Calculated properties

Within r²SCAN, the (21-30) surface of Pt4Re3 (#176) is found to have a work function φ of 4.78 eV. Within r²SCAN, Ca4Ga (Pbcm) (remark: the magnetic order is undecided) is found to have a maximum on-site magnetic moment of 0.08 μB, a μ0M of 0.05 T, an abs(P(EF)) of 47 % and an energy advantage of parallel spin alignment over the best alternative arrangement of 2 meV per magnetic atom. Ti3K2Te4 (#12) was studied in r2SCAN+rVV10, where its exfoliation energy equals 29.5 meV/Å² and its non-dispersion part of the exfoliation energy equals 24.4 meV/Å². Ru4HgPb3O14 (#53) was studied in r²SCAN, where its volume per atom equals 12.5 A^3/atom. Within r²SCAN, Mg2Y2B2N5Cl (#166) is found to have a calculated band gap of 2.17 eV. The (001) surface of scheelite-type ReRbO4 was studied in r²SCAN, where its surface formation energy equals 0.18 J/m^2. Within r²SCAN, the (31-4) surface of Ga6AuAg2Li3O12 (#12) is found to have a surface formation energy of 1.22 J/m^2. Within r²SCAN, the (121) surface of CuNiSb2 (#58) (NSP calculation) is found to have a work function φ of 4.53 eV. Within PBE0, Hf2CeO6 (#60) is found to have a volume per atom of 12.7 A^3/atom. Within r²SCAN, CoTaSi (#216) is found to have a volume per atom of 14.6 A^3/atom. The (010) surface of AlOBr (Pca21) was studied in r2SCAN+rVV10, where its ionisation energy equals 7.18 eV. Within r²SCAN, AlNi18Fe4B6 (#44) is found to have a ΔEf of -0.24 eV atom⁻¹. Within r²SCAN, Cd5ZnO6 (C2/m) is found to have a volume per atom of 12.5 A^3/atom. Within r²SCAN, PbZrScYB3N (#187) is found to have a volumetric mass density of 7.03 g/cm³, a formation energy with respect to competing phases of 145 meV atom⁻¹, an E_coh per atom of 6.05 eV atom⁻¹ and a N(EF) of 0.21 per eV per atom. Pt2IrNi2 (#166) was studied in r²SCAN, where its ΔEf equals -0.06 eV atom⁻¹. Within r²SCAN, BaPbAl4O14B4 (#2) is found to have an area-weighted mean surface energy from the Wulff construction of 0.42 J/m^2, a percentage of total facet area from the dominant form in the equilibrium morphology of 43 %, a degree of flatness of the equilibrium particle shape of 1.56, a particle elongation (Gibbs–Wulff construction) of 2.55, an equilibrium crystal shape (ECS) sphericity Ψ of 0.75 and a formation energy at a particle size of 5 nm of -2.770 eV atom⁻¹. columbite-type V2NiO6 (#60) was studied in r2SCAN+U+rVV10 (remark: the magnetic order is undecided), where its maximum on-site magnetic moment equals 1.66 μB, its μ0M equals 0.27 T and its energy advantage of parallel spin alignment over the best alternative arrangement equals 0.0 meV per magnetic atom. Within r2SCAN+rVV10, the (101) surface of HgRb2I2Cl2 (#11) is found to have a surface formation energy of 0.19 J/m^2. Within r2SCAN+rVV10, BeCdS2 (#92) is found to have a calculated band gap of 2.93 eV. PdBaC8 (#25) was studied in r2SCAN+rVV10, where its volume per atom equals 11.8 A^3/atom. Within HSE06, Cs4SnSe4 (P-43n) is found to have a calculated minimum direct band gap of 3.01 eV. Within HSE06, C8H (P-3m1) is found to have a calculated minimum direct band gap of 4.80 eV. Within HSE06, SbSO4F3 (#198) is found to have a calculated minimum direct band gap of 5.43 eV. Al8Ni14CsP2 (#123) was studied in r²SCAN, where its calculated band gap equals 0.00 eV.